According to r2SCAN+rVV10, the reaction Al(CH3)3(g) → Al(CH3)2* + CH3* (dissociative adsorption; Al(CH3)2 goes to the Ga rest atom and CH3 to the Ga adatom) at an adatom and the nearest rest atom (bare Ga and bare Ga) on Ga-adatom-stabilized clean GaN(0001)-(2×2) surface (1.05 nm² cell) has a Al-Ga distance in the product between the atoms that were meant to bond of 3.00 Å.